Computed values

1. interstitial Ir in amorphous Ta$_{36}$Si$_{14}$N$_{50}$, inserted into the largest voids, then relaxed, average over sites: PBEsol on r2SCAN geometries (remark: the same calculation in r2SCAN missed its lab check; a learned potential made the glass; the glass settled further at some sites; an estimate, as the glass settled further at some sites; single hops understate the barrier to diffusion) solution energy at the easiest hop's saddle (against bulk Ir) 1.95 eV
2. interstitial Pd in amorphous TiB$_2$, inserted into the largest voids, then relaxed, average over sites: r2SCAN (remark: this method missed its lab check; a learned potential made the glass; the glass settled further at some sites; an estimate, as the glass settled further at some sites; single hops understate the barrier to diffusion) solution energy at the easiest hop's saddle (against bulk Pd) 1.37 eV
3. interstitial Ir in amorphous TiB$_2$, inserted into the largest voids, then relaxed, average over sites: r2SCAN (remark: this method missed its lab check; a learned potential made the glass; the glass settled further at some sites; an estimate, as the glass settled further at some sites; some hops end in hardly any well; single hops understate the barrier to diffusion) solution energy at the easiest hop's saddle (against bulk Ir) 1.03 eV
4. interstitial La in amorphous TaC, inserted into the largest voids, then relaxed, average over sites: RPBE on r2SCAN geometries (remark: the same calculation in r2SCAN missed its lab check; a learned potential made the glass; an estimate, as the glass settled further at some sites; some hops end in hardly any well; the glass settled further at some sites; other atoms move most in some hops; some hops don't start from their lowest state; single hops understate the barrier to diffusion) solution energy at the easiest hop's saddle (against bulk La) 2.05 eV